Within RPBE//rev-vdW-DF2, Mo(NH2)Br2 bound to the (001) face of β-Mo2N terminated by both molybdenum and nitrogen (remark: the same calculation in rev-vdW-DF2 missed its lab check; some starts fell apart, so it may be short-lived) is found to have a formation energy w.r.t. Mo(s) + HBr(g) + NH3(g) + H2(g) of -2.26 eV. MoCl5(g) + 5/6 (CH3)2NNH2(g) → Mo(s) + 5/3 HCN(g) + 5 HCl(g) was studied in RPBE//rev-vdW-DF2 (remark: this method missed its lab check, putting depositions too far uphill), where its electronic reaction energy ΔEr equals 2.56 eV, its ΔG at 200 °C with each gas at 1 bar equals -1.27 eV, its ΔG at 300 °C with each gas at 1 bar equals -1.94 eV and its ΔG at 400 °C with each gas at 1 bar equals -2.62 eV. the aqueous conversion of [Zn(C6H4N3)(H2O)5]⁺ (octahedral, singlet, ligand bound by 1 ring N) to [Zn(C6H4N3)(H2O)4]⁺ (trigonal bipyramidal, singlet, ligand bound by 1 ring N) (balanced by liquid water; ligand, in any protonation state: benzotriazole) was studied in ωB97M-V/SMD//B3LYP-D4 with no outer waters (remark: not checked against measurements), where its standard Gibbs energy change (ΔG°, 25 °C) equals 4.4 kJ/mol. The reaction Si* + F* + C2H6(g) → Si(C2H5)* + HF(g) at a top Si atom (originally bonded to 3 O and 1 F) on α-cristobalite SiO2(101) slab with a surface concentration of 4.9 F atoms per nm² (simulation cell with a 1.63 nm² cross-section parallel to the surface) was studied in r2SCAN+rVV10 (remark: not checked against measurements), where its reaction energy of the ligand's uptake equals 1.42 eV. Within PBEsol, wurtzite AlN co-doped with Ca (8.33% of cation sites) and Ti (8.33% of cation sites) ((0001) film, +1% epitaxial strain, one Al40Ca4Ti4N48 SQS supercell, single-domain state) (remark: the same calculation in r2SCAN+rVV10 missed its lab check) is found to have a substrate-clamped piezoelectric constant d33,f in the out-of-plane direction of 8.28 pm/V. Within HISS, F on O's site in amorphous In-Ga-Zn oxide (In:Ga:Zn = 10:1:1) (at an O site originally bonded to Zn at 1.97 Å, In at 2.13 Å, Ga at 2.15 Å, In at 2.21 Å, Fermi level at the conduction band minimum, against ½F2 and ½O2) (remark: a learned potential made the glass; not checked against measurements; one site in one model) is found to have a formation energy of the defect in the +1 charge state of -1.36 eV. Within LAK + Boltzmann transport with a constant mean free path, ZrMoP (P-62m) (r2SCAN-optimized geometry) (remark: the same calculation in r2SCAN missed its lab check; the mean Hall coefficient's sign depends on the scattering that is assumed; so anisotropic that a polycrystal's value can lie far from the mean) is found to have a 295 K ordinary Hall coeff. (low field, B along a, − for electrons, + for holes) of 4.43 ×10⁻¹⁰ m³/C, an ordinary Hall resistivity per unit field ρH/B at 295 K for weak B along c (negative for electron-like conduction) of -6.18 ×10⁻¹⁰ m³/C and a directionally averaged low-field Hall coefficient R0 at T = 295 K of 0.896 ×10⁻¹⁰ m³/C. Within transition-state theory on rev-vdW-DF2//r2SCAN+rVV10, (cyclopentadienyl)tris(dimethylamido)hafnium adsorbed on a full inhibitor layer of acetic acid (bound by AcOH → C2H3O2* + ½ H2; 7.4 per nm²) on clean (110) surface of tungsten (A = 1.48 nm², P = 10 Pa) (remark: not checked against measurements; with estimated vibrations) is found to have a log10 θeq of the intact molecule at 250 °C, neglecting reactions of -11.2. Within harmonic transition-state theory on RPBE//rev-vdW-DF2, the Rh(111) surface reaction H* + ZnF* → HF* + Zn* (remark: the saddle is only one stage's, and another may be higher; DFT didn't follow the whole path) is found to have a log10(kf/s⁻¹) at 200 °C, per site at unit coverages of 2.2, a log10(kf/s⁻¹) at 300 °C, per site at unit coverages of 4.0, a log10(kf/s⁻¹) at 400 °C, per site at unit coverages of 5.3 and a log10 of the reverse rate coefficient in s⁻¹ per surface site at 300 °C, for unit coverages of the reacting species of 10.4. Within HSE06, a selenium substitutional on nitrogen in alpha-silicon nitride (P31c) (6c Wyckoff site, 3 Si neighbors, mean distance 1.73 Å) (remark: the host's gap may be too narrow; this method missed its lab check) is found to have a (+/-) thermodynamic transition level above the valence band edge of 4.14 eV, a (+/-) thermodynamic transition level below the conduction band edge of 1.99 eV, a (-/3-) thermodynamic transition level above the valence band edge of 4.95 eV and a (-/3-) thermodynamic transition level below the conduction band edge of 1.18 eV. Within DD-r2SCAN, an oxygen substitutional on carbon neighboring a hydrogen interstitial in 4H-silicon carbide (lowest formation energy configuration for each q) (remark: not checked against measurements) is found to have a trace of the relaxation volume tensor for q = -1, EF at the VBM of 5.1 Å3, a relaxation volume of the defect with charge -1, electron chemical potential at the CBM of 4.7 Å3, a change in formation energy per unit tensile biaxial strain in the (001) plane for charge state -1 with the Fermi level at the valence band maximum of 33 meV/%, a lowest slope of formation energy vs. tensile strain among defect orientations, uniaxial stress along [100], charge -1, Fermi level at the valence band maximum of -34 meV/% and an upper limit over orientations of the formation energy vs. tensile strain slope, uniaxial stress along [100], charge -1, Fermi energy at the valence band edge of 102 meV/%. Within harmonic transition-state theory on rev-vdW-DF2, BH2F(ads) → BH2(ads) + F(ads) on the Ru(0001) surface (remark: this method missed its lab check on barriers; a bond is so stretched that an adsorbate may be little more than its pieces) is found to have a log10(k1/s⁻¹), forward step, T = 200 °C of -2.4, a log10(k1/s⁻¹), forward step, T = 300 °C of 0.2 and a log10(k1/s⁻¹), forward step, T = 400 °C of 2.0. A Cl atom (bonded to Ta; Cl-Ta 2.28 Å; one of 2 alike) of intact adsorbed TaCl5 on 0.25 ML O(fcc)/Ir(111)-(2×2) (surface concentration Γ = 0.98 nm⁻²) was studied in RPBE ΔSCF on r2SCAN+rVV10 geometries (remark: not checked against measurements; at best metastable, as a reacted form is lower; a bond of the surface opens), where its shift in chlorine 2p3/2 binding energy, referred to the vacuum level by adding the adsorbate-free surface's work function, from that of Ta-bonded Cl lying 2.32 Å from its heavy neighbor in TaCl5 vapor equals -1.71 eV. Within scalar-relativistic r2SCAN, a neutral Rb atom interacting with a neutral Xe atom in vacuum (lowest electronic state found, unrestricted calculation) is found to have a Nα − Nβ at R = 3.75 Å of 1 and a Nα − Nβ at R = 4 Å of 1. Within ωB97X-D3(BJ), gaseous Rh(allyl)2 (name: bis(allyl)rhodium) is found to have a vibrational zero-point energy of 3.875 eV. Within HSE06-D3//r2SCAN+rVV10, WCl5 on clean Si(100)-p(2×2) with buckled dimers (coverage 0.85 per nm², reacted: split into WCl3 (on Si) and 2 × Cl (on Si), 2 W-Cl bonds opened) (remark: the same calculation in r2SCAN+rVV10 missed its lab check; other products may be lower) is found to have an E_ads for reactive adsorption from the gas phase (negative if exothermic) of -5.00 eV. Within detailed balance with unit sticking on rev-vdW-DF2, Al(N(CH3)2)2F adsorbed on the Al-terminated γ-TiAl(110) surface (remark: this method missed its lab check on binding energies) is found to have a lg(k_des/s⁻¹) at T = 200 °C of -10.4, a lg(k_des/s⁻¹) at T = 300 °C of -5.1 and a lg(k_des/s⁻¹) at T = 400 °C of -1.5. A Zn atom (bonded to 4 O at 1.93 to 2.01 Å) in a-InGaZnO4 obtained at a quenching rate of 270 K ps⁻¹ (pristine, quenched model 8) was studied in r2SCAN (remark: such values missed their lab check; a learned potential made the glass), where its ⁶⁷Zn C_Q equals 23.2 MHz and its electric-field-gradient (EFG) asymmetry η equals 0.55. Within r2SCAN+rVV10//rev-vdW-DF2, solid C3H9B (SMILES CB(C)C) (molecular solid, C2/c, 4 f.u. per primitive cell) (remark: the same calculation in rev-vdW-DF2 missed its lab check on differences between like compounds; melting and decomposition are ignored; the volume may be wrong, to judge by measurements) is found to have a log10 of the vapor pressure in Pa at -175 °C of -4.4, a log10 of the vapor pressure in Pa at -125 °C of 1.8, a log10 of the vapor pressure in Pa at -75 °C of 4.7, a log10 of the vapor pressure in Pa at 25 °C of 7.6 and an equilibrium sublimation temperature at p = 1 Torr of 153 K. tungsten disilicide (I4/mmm) (C11b phase, tensile loading in the [001] direction with the other stresses relaxed, hydrostatic pressure fixed at 4 GPa, stress and strain measured from the hydrostatically loaded state) was studied in r2SCAN, where its bond distance r_W–Si (bond with the largest elongation, ε_tensile = 0%) equals 2.598 Å, its bond distance r_W–Si (bond with the largest elongation, ε_tensile = 1%) equals 2.625 Å, its bond distance r_W–Si (bond with the largest elongation, ε_tensile = 2.5%) equals 2.666 Å, its bond distance r_W–Si (bond with the largest elongation, ε_tensile = 5%) equals 2.737 Å and its bond distance r_W–Si (bond with the largest elongation, ε_tensile = 7.5%) equals 2.810 Å. the rupture of the silicon-silicon dimer bond of SiH-Si by the aqueous OH⁻ anion in a model silicon cluster (a nine-atom cage taken from Si(100) and passivated with hydrogen) (3 additional explicit water molecules, 1 M etchant, associative mechanism) was studied in ωB97M-V/C-PCM//B3LYP-D4 (remark: this method missed its lab check), where its Δ‡G at 25 °C (greatest increase from the reactants or any preceding local minimum) equals 42.8 kJ/mol and its log₁₀(k_TST/s⁻¹) per bond (25 °C, [etchant] = 1 M) equals 5.3. Within CCSD(T)//ωB97X-D3(BJ), the gas-phase dissociative ionization e⁻ + Si(vinyl)F → Si(vinyl) + F⁺ + 2 e⁻ (remark: not checked against measurements) is found to have a 0 K thermochemical limit for the reaction of 23.62 eV. Within r2SCAN, a free-standing 0.79 nm diameter [111] nanowire of TiN (Fm-3m) (38 atoms per repeat, as Ti19N19) is found to have a fraction of bulk bonds broken in the ideal cut (bond cutoff 2.54 Å) of 26 % and a ratio of undercoordinated to total atoms Nuc/N_tot for the ideal bulk truncation of 63 %. an intermediate of the gas-phase ligand exchange Ni(CH2CHCH2)Cp + AlH3 → NiHCp + AlH2(CH2CHCH2) (singlet, with both the old and the new bonds) was studied in r2SCAN-D4//ωB97X-D3(BJ) (remark: not checked against measurements), where its enthalpy minus the summed enthalpies of the isolated reactants, all at 298 K equals -102.2 kJ/mol. Within CCSD(T)//ωB97X-D3(BJ), the gas-phase dissociation GaMe2(SiH3) → GaMe(SiH3) + CH3 (remark: not checked against measurements) is found to have a bond dissociation energy at 0 K of 3.17 eV. Within harmonic transition-state theory on optB88-vdW//rev-vdW-DF2, CH2CC(ads) → CHCC(ads) + H(ads) on the Ni(111) surface (remark: the same calculation in rev-vdW-DF2 missed its lab check on barriers) is found to have a log10(k1/s⁻¹), forward step, T = 200 °C of 3.5, a log10(k1/s⁻¹), forward step, T = 300 °C of 5.1, a log10(k1/s⁻¹), forward step, T = 400 °C of 6.3 and a log10 of the reverse rate coefficient in s⁻¹ per surface site at 300 °C, for unit coverages of the reacting species of 6.4. the reaction Ti(CH3CH(CH2)CH3)(N(CH3)2)2Cl* + H* → Ti(N(CH3)2)2Cl* + CH3CH(CH3)CH3* on Al-terminated Al3Ti(110) was studied in rev-vdW-DF2 (remark: this method missed its lab check), where its activation energy Ea (reference: reactants adsorbed separately) equals 0.42 eV. A surface Zn atom (bonded to 5 O; 1.1 Å below the adsorbate-free surface's top heavy atom; one of 2 alike) beside intact adsorbed MeOH on hydroxyl-terminated wurtzite ZnO(0001) with bridging OH at a surface density of 5.6 nm⁻² (surface concentration Γ = 0.92 nm⁻²) was studied in r2SCAN ΔSCF on r2SCAN+rVV10 geometries (remark: the slab has an unscreened polarization field; the slab's own field lowers the top's lines by roughly 0.2 eV against the substrate's; a bond of the surface opens), where its Zn 2p3/2 CLS relative to the substrate component equals 0.24 eV and its initial-state contribution to the Zn 2p3/2 core-level shift relative to the substrate peak equals -0.21 eV. SiHI2 adsorbed on Si-terminated PtSi(011) (axes b < a < c) precovered with 3.8 CH2CHCH2 per nm² (1.58 nm² cell) was studied in rev-vdW-DF2, where its Bader charge on the adsorbate (net) equals -0.16 e, its ΔWF on adsorption equals 0.34 eV and its maximum harmonic vibrational wavenumber of the adsorbate equals 2141 1/cm. An In atom (neighbours O at 2.07, 2.07, 2.09, 2.09 and 2.29 Å; nearest metal In at 3.12 Å) in amorphous indium gallium oxide with an atomic In:Ga ratio of 3:1 (pristine, quenched model 2) was studied in r2SCAN ΔSCF (remark: not checked against measurements; a learned potential made the glass), where its XPS chemical shift ΔEb of the In 3d level relative to its mean in the defect-free film equals -0.16 eV. CH3CH2CH3/NiAl(110) with mixed Al/Ni termination was studied in rev-vdW-DF2, where its C–C bond length in the adsorbate equals 1.52 Å. hcp Ca (P63/mmc) was studied in RPBE + Boltzmann transport with electron-phonon scattering (remark: the same calculation in r2SCAN missed its lab check on Hall coefficients for a constant mean free path; may not be converged; the functionals disagree on the Hall coefficient's sign), where its 295 K ordinary Hall coeff. (low field, B along a, − for electrons, + for holes) equals -0.389 ×10⁻¹⁰ m³/C, its ordinary Hall resistivity per unit field ρH/B at 295 K for weak B along c (negative for electron-like conduction) equals 1.06 ×10⁻¹⁰ m³/C and its directionally averaged low-field Hall coefficient R0 at T = 295 K equals 0.095 ×10⁻¹⁰ m³/C.